Simulation summary

rock-salt MgO with 1 B in place of Mg and 1 N in place of O in a 16 f.u. cell, lowest arrangement found, stress-free, space group Cm by r2SCAN+rVV10 (remark: not checked against measurements) -> share of O in the valence band edge 0.51, share of N in the valence band edge 0.44, share of Mg in the valence band edge 0.05, share of O in the conduction band edge 0.46, share of Mg in the conduction band edge 0.41, share of B in the conduction band edge 0.08
perovskite-structured LaLuO₃, (111) film at 0% biaxial strain, space group Pnma by r2SCAN+rVV10 (remark: not checked against measurements; 4f levels left out) -> share of O in the valence band edge 0.88, share of Lu in the valence band edge 0.07, share of La in the valence band edge 0.05, share of La in the conduction band edge 0.69, share of Lu in the conduction band edge 0.28
BaTiO₃ (perovskite, 8 f.u. cell, 2 Na in place of Ba, 2 Ta in place of Ti), one quasi-random cell, stress-free, space group Cm by r2SCAN+rVV10 (remark: not checked against measurements) -> share of O in the valence band edge 0.99, share of Ti in the conduction band edge 0.79, share of Ta in the conduction band edge 0.14, share of O in the conduction band edge 0.06
anatase TiO₂/GeO₂ (100) superlattice, 3 and 1 cation planes in turn, stress-free, space group Pmma by r2SCAN+rVV10 (remark: not checked against measurements) -> share of O in the valence band edge 0.97, share of Ti in the conduction band edge 0.98